DFT results

At the MACE-MPA-0+D3(BJ) (machine-learned potential) level, In3AsS3 [Cm] (+3% uniaxial strain along [001]) shows a mean atomic volume of 28 Å3/atom.

At the hybrid DFT (HSE06) level, triclinic Mg2Hg4Te3Se3 [P1] shows a mean atomic volume of 32 Å3/atom.